Computed values

ScCoSi (Pnma, #62), uniaxial strain ∥ [100]: -0.75%; DFT (PBEsol); maximum first-shell bond length around scandium 3.285 Å; mean transverse strain ε_trans 0.230 %
ScMnNi2P2 (Pmn21, #31), (001) biaxial strain, ε = +3%; DFT (PBEsol); maximum first-shell bond length around scandium 2.913 Å; (001) out-of-plane strain -1.899 %
ScTaO4 (P21/c), -3.6% biaxial strain in the (001) plane; DFT (PBE); maximum first-shell bond length around scandium 2.265 Å; (001) out-of-plane strain 3.843 %
ScTaGe4 (F222, #22); DFT (PBE); maximum first-shell bond length around scandium 2.994 Å